First-principles data

According to r²SCAN, Li2HgSb (space group No. 129) has a ΔEf of -0.3 eV atom⁻¹.
At the HSE level, BaCoS2 (space group No. 63) shows a ΔEf of -1.6 eV atom⁻¹.
At the GGA-PBE level, CuFeF6 (space group P2/c) shows a ΔEf of -1.8 eV atom⁻¹.
According to vdW-DF3-opt2, TlIrOCl4 (space group No. 12) has a ΔEf of -0.8 eV atom⁻¹.